InAs (F-43m) with Mg on 3.12% of the In sites (5.6×10²⁰ cm⁻³), periodic array of neutral dopants, at the undoped r2SCAN+rVV10 lattice, no spin-orbit coupling; HSE06 on r²SCAN geometries (remark: this method missed its lab check); optical band gap widening: 0.438 eV; hole effective mass from the plasma frequency: 0.460 m_e; unscreened plasma frequency: 1.29 eV
Mo(110) whose terrace holds 0.9 F atoms per nm², etch step *MoO + *F → MoOF(g) (the Mo is an adatom, and takes F from the terrace), 1.12 nm² slab cell; r²SCAN+rVV10 (remark: not checked against measurements; a higher saddle may lie on the way); kinetic barrier: 0.33 eV; activation energy of the reverse reaction, measured from the adsorbed products: 0.62 eV
aminated monoclinic HfO2(001), with 3.8 bridging NH2 and 3.8 bridging OH per nm², reaction N-H* + SiMe3(NMe2) → N-SiMe3* + HNMe2 (first ligand exchange), in-plane supercell area 1.06 nm²; rev-vdW-DF2//r²SCAN+rVV10 (remark: not checked against measurements); adsorption energy prior to reaction, negative for binding: -0.60 eV; ΔE_rxn from the separated reactants to the separated products: -0.20 eV; energy change from separated reactants to products still adsorbed on the surface: -0.54 eV; E_des of the gaseous product: 0.33 eV
HN(CH₃)₂ adsorbed on the Al/Ni-terminated NiAl(110) surface; detailed balance with unit sticking on rev-vdW-DF2 (remark: this method missed its lab check on binding energies); log10 of the rate constant for desorption in s⁻¹ at 200 °C: 6.1; log10 of the rate constant for desorption in s⁻¹ at 300 °C: 7.9; log10 of the rate constant for desorption in s⁻¹ at 400 °C: 9.2
a-InGaZnO₄ obtained at a quenching rate of 3 K ps⁻¹, O atom (neighbours Ga at 1.82 Å (which has 4 O), Zn at 1.92 Å (4 O), In at 2.10 Å (4 O); 2.59 Å from the defect) at an O vacancy holding one H (charge -1; as H on metal; the missing O was bonded to 2 In, 1 Ga and 1 Zn; nearest metals In at 1.3 Å, In at 2.1 Å, Ga at 2.3 Å, Zn at 2.7 Å and Ga at 3.4 Å); r2SCAN (remark: such values missed their lab check; a learned potential made the glass; metals trap two of the electrons, and in HSE06 such forms are almost never as stable as charge +1); ¹⁷O NMR quadrupolar coupling parameter C_Q: 4.77 MHz; EFG tensor asymmetry: 0.50
glassy SiO_x at x = 1.75 (Si₄₀O₇₀ structural model), reaction Si-Si + HF → Si-F + H-Si of one molecule with one Si-Si bond, at one 2.29 Å bond picked for a low transition state, with the attacked Si bonded to 3 O and 1 Si, and the leaving Si to 3 O and 1 Si at angles of 100°, 109° and 120° to the bond, at the transition state; r²SCAN+rVV10 (remark: the glass is a bond-switching model; other bonds change too); QTAIM charge of the attacked Si center: 3.10 e; Bader charge on the leaving Si atom: 2.96 e; partial charge (Bader) on the molecule's F: -0.74 e; partial charge (Bader) on the transferred H: -0.49 e
amorphous Ta2O5 with 4.7 OH per nm², reaction MoCl5 → MoCl4* + Cl* at a full inhibitor layer of (dimethylamino)trimethylsilane (bound by SiMe3(NMe2) + H* → SiC3H9* + C2H7N; 3.9 per nm²), less one molecule per cell,, 1.27 nm² cell; r²SCAN+rVV10 (remark: an unconfirmed saddle; one patch of a glass that a learned potential made; the slab has a lower form); atoms-in-molecules (AIM) charge of the reacting Ta atom at the transition state: 3.02 e; atoms-in-molecules (AIM) charge of the reacting O atom at the transition state: -1.19 e; atoms-in-molecules (AIM) charge of the reacting Mo atom at the transition state: 2.13 e; atoms-in-molecules (AIM) charge of the reacting Cl atom at the transition state: -0.53 e
the aqueous conversion of [Ce(OH)3(H2O)4]⁺ (pentagonal bipyramidal, singlet) to [Ce(OH)3(H2O)3]⁺ (octahedral, singlet), balanced by liquid water; LC-ωPBE-D3(BJ)/SMD//B3LYP-D4 with no outer waters (remark: not checked against measurements); standard Gibbs free energy change at 25 °C: -6.0 kJ/mol
defect pyrochlore SrCeO₃, stress-free, space group Cm; HSE06 on r²SCAN+rVV10 geometries (remark: not checked against measurements; the defect-pyrochlore cell is probably only metastable; the defect-pyrochlore cell is partly reconstructed; the defect-pyrochlore cell's phonons weren't tested); theoretical Eg: 3.40 eV
β-silicon nitride, N antisite on the Si site (N_{Si}), net spin moment: 1 μB for charge -4, 0 μB for charge -5; HSE06 (remark: one charge is never the lowest (negative U); the same atoms are lower as another defect; an unsure charge correction; other motions may carry the capture; the carrier moves to other atoms on the way, and a lower barrier may exist; such barriers missed their lab check, and real ones can be far lower); Marcus hole-capture barrier, q = -5: 1.91 eV
polar orthorhombic (Pca21) ZrO2 with Si on 6.25% of the cation sites, with the dopants filling adjacent cation planes in turn, normal to the polar phase's c axis, stress-free, Zr30Si2O64 cell, single domain, axis 1 the long one and 3 along the polarization as counted from fluorite; r2SCAN (remark: not checked against measurements); piezoelectric stress constant e33: -1.48 C/m2; piezoelectric stress constant e31: -1.89 C/m2; piezoelectric stress constant e32: -2.06 C/m2; piezoelectric stress constant e15: -0.31 C/m2; piezoelectric stress constant e24: 0.73 C/m2
AlI₃* + CuI* -> AlI₄* + Cu* on Al-terminated θ-CuAl₂ (001); optB88-vdW//rev-vdW-DF2 (remark: the same calculation in rev-vdW-DF2 missed its lab check; further bonds break past the saddle); transition-state energy relative to the separately adsorbed reactants: 0.93 eV
α-alumina, P-for-Al substitution (P_{Al}), net spin moment: 0 μB for charge -2, 1 μB for charge -3; HSE06 (remark: one charge is never the lowest (negative U); such energies were too low in their lab check); vertical optical transition energy for electron ionization at q = -3: 2.99 eV; classical (Franck-Condon) emission energy for radiative hole capture at charge -3: 5.12 eV
(2×1)-reconstructed Si(100) surface with each dimer atom capped by a single Cl, etch step (*Si)2(*SiCl)SiCl + HCl(g) → (*Si)2SiCl2 + *SiHCl (HCl breaking the Si-Si dimer bond; doped with P; P in place of a subsurface Si, two bonds from the site), A_cell = 1.18 nm²; r²SCAN+rVV10 (remark: a state is metallic, and so sensitive to the k-mesh; for very heavy doping, and the dopant's effect is uncertain by about 0.1 eV); d(Si–Cl) of the new bond in the product: 2.07 Å; d(Si–H) of the new bond in the product: 1.51 Å
gas-phase dissociative ionization e⁻ + SnCl2(NMe2) → SnCl(NMe2)⁺ + Cl + 2 e⁻; PBE0-D3(BJ)//ωB97X-D3(BJ) (remark: not checked against measurements; a structure keeps a stray imaginary mode); thermochemical reaction threshold ΔE(0 K): 10.05 eV
[Mn(C₅H₇O₂)(H₂O)₄]⁺(aq), octahedral, sextet, ligand bound by 2 carbonyl O; ligand, in any protonation state: acetylacetonate; B3LYP-D4/C-PCM with no outer waters; bond length from Mn to the ligand's carbonyl O: 2.107 Å; shortest Mn–OH2 bond length: 2.237 Å; maximum Mn–O(water) bond length: 2.267 Å
cobalt (Co) [P6₃/mmc], free-standing [21̄1̄0] NW (diameter 1.27 nm), 30 atoms per unit cell; PBEsol (remark: a lower magnetic state may have been missed); largest local magnetic moment on any atom: 1.79 Bohr magnetons; minimum atomic magnetic moment m_min (negative when opposite to the largest moment): 1.54 Bohr magnetons; Σμ_i over all atoms in the 30-atom cell: 49.92 Bohr magnetons
gas-phase dissociative ionization e⁻ + SiH3(CH2Ph) → SiH3 + CH2Ph⁺ + 2 e⁻; PBE0-D3(BJ)//ωB97X-D3(BJ) (remark: not checked against measurements); thermochemical reaction threshold ΔE(0 K): 10.32 eV
3R-MoS2 [R3m], Ga on Mo's site; r²SCAN+rVV10 with HSE06 band edges (remark: such peaks were too low in GaN; this method missed its lab check on levels); Eem (radiative e⁻ capture, initial charge 0): 0.95 eV
In-Ga-Zn oxide (amorphous, 2:1:2 metal atomic ratio), In atom (bonded to 5 O; 3.86 Å from the defect) at interstitial H (charge +1; as a hydroxyl; nearest metals In at 2.6 Å, Zn at 2.7 Å, In at 2.7 Å, In at 2.7 Å and In at 2.8 Å); HSE06 on r²SCAN geometries (remark: such values missed their lab check, which had only other elements; a learned potential made the glass); ¹¹⁵In quadrupolar coupling constant C_Q: 176 MHz
gas-phase reaction Bi(OMe)3 + NH3 → Bi(NH2)(OMe)2 + MeOH; transition-state theory on CCSD(T)//PBE0-D3(BJ) (remark: not checked against measurements; the barrier from the reactants' complex may be much higher); log10(k_obs/s⁻¹) under pseudo-first-order conditions, 100 Pa co-reactant, 200 °C: -1.9; log10(k_obs/s⁻¹) under pseudo-first-order conditions, 100 Pa co-reactant, 300 °C: -1.2; log10(k_obs/s⁻¹) under pseudo-first-order conditions, 100 Pa co-reactant, 400 °C: -0.6
antipolar orthorhombic (Pbca) HfO2 with Sr on 3.12% of the cation sites and compensating vacancies on 1.56% of the O sites, clamped to the polar phase's (001) plane at +3% biaxial strain, in its own lowest orientation, one quasi-random Hf31SrO63 cell; PBEsol (remark: not checked against measurements); theoretical Eg (counting any defect levels): 4.04 eV
single Ir adatom on 2 ML pseudomorphic Cu/Ir(111); PBEsol (remark: the same calculation in r2SCAN+rVV10 missed its lab check on metal adatoms; the adatom is metastable, as it's lower once it enters or rearranges the surface; it's partly embedded in the top layer; the added element's arrangement is assumed); adsorption energy relative to the free atom (negative = bound): -5.749 eV
amorphous In-Ga-Zn oxide (In:Ga:Zn = 1:4:1), Zn atom (bonded to 6 O; to 4 O without the defect; 3.45 Å from the defect) at an O vacancy (charge 0; the missing O was bonded to 1 In and 2 Ga; nearest metals In at 1.1 Å, Ga at 1.5 Å, Ga at 3.2 Å, Ga at 3.3 Å and Ga at 3.4 Å); LAK on r²SCAN geometries (remark: such values missed their lab check; a learned potential made the glass; includes a lasting rearrangement of the glass); C_Q(⁶⁷Zn): 18.9 MHz
amorphous SiO₂ slab bearing 4.1 OH per square nanometer of surface, band of the O-H stretch of OH bonded to Si (2 modes per cell), 1.5 nm² per periodic cell; r²SCAN+rVV10 (remark: not checked against measurements; one small patch, and a learned potential made the glass); surface-normal component of the infrared intensity per cell: 65 km/mol
the gas-phase reaction ZrCpBr3 → ZrCpBr2 + Br; a collision-limit estimate on ωB97M-V//PBE0-D3(BJ) (remark: not checked against measurements); log10 k∞ (s⁻¹), upper bound, 200 °C: -23.6; log10 k∞ (s⁻¹), upper bound, 300 °C: -16.3; log10 k∞ (s⁻¹), upper bound, 400 °C: -11.2
the aqueous cleavage of the Si-N bond of Si(NH2)3-NH2 (a cluster model of silicon nitride) by HF with acetic acid, 3 further explicit waters, etchant at 1 mol/L, its parts already together, associative path; PBE0-D3(BJ)/SMD//B3LYP-D4 (remark: this method missed its lab check; the change with temperature is unreliable; ωB97M-V's Si-N barriers are far below those from measured etch rates); lg(k/s⁻¹) per bond from Eyring theory at 80 °C and c(preassociated etchant) = 1 mol/L: 6.8
monoclinic zirconia [P2₁/c], pair made of a Ge-for-Zr substitution and an O interstitial (Ge_{Zr}–Oᵢ), charge -2, on the O site with 3 Zr at 2.05 to 2.16 Å, atom: O with 3 Zr at 2.04 to 2.28 Å and 4 O at 2.42 to 2.61 Å, part of the defect; r2SCAN; ground-state q_Bader(O): -1.27 e
indium phosphide (InP), O-for-P substitution (O_{P}); r²SCAN+rVV10 with HSE06 band edges (remark: not converged with the cell's size; this method missed its lab check); transition level ε(+1/0) measured from the VBM: 0.90 eV; transition level ε(+1/0) measured down from the CBM: 0.51 eV; transition level ε(0/-1) measured from the VBM: 1.25 eV; transition level ε(0/-1) measured down from the CBM: 0.16 eV
Ta on Mo's site beside a vacancy of Te in free-standing monolayer 2H-MoTe2; r²SCAN+rVV10 (remark: the carrier is lower when delocalised; such values missed their lab check); transition level ε(+1/0) measured from the VBM: -0.25 eV; transition level ε(+1/0) measured down from the CBM: 1.42 eV; Fermi-level position of the +1/0 charge-state transition, with the vacuum level as zero: -5.32 eV
organosilica glass (SiCOH) with equimolar CH3 and Si (model composition Si₂₂C₂₂O₃₃H₆₆), reaction Si-O + HF → Si-F + H-O of one molecule with one Si-O bond, at one 1.63 Å bond selected for a low product energy, attacked Si coordinated by 3 O and 1 C, leaving O by 2 Si, Si–O–Si angle 135°; rev-vdW-DF2 on r²SCAN+rVV10 geometries (remark: not checked against measurements; the glass is a bond-switching model); pre-reactive complex energy relative to the separated reactants (free molecule and empty glass): -0.09 eV
In-Zn-O in the amorphous phase (In:Zn at. ratio 1:2), In atom (bonded to 5 O; 3.11 Å from the defect) at an O vacancy (charge 0; the missing O was bonded to 3 In and 1 Zn; nearest metals In at 1.2 Å, Zn at 2.1 Å, In at 2.3 Å, In at 3.1 Å and In at 3.2 Å); LAK on r²SCAN geometries (remark: such values missed their lab check, which had only other elements; a learned potential made the glass; the structure isn't a minimum in HSE06); ¹¹⁵In quadrupolar coupling constant C_Q: 185 MHz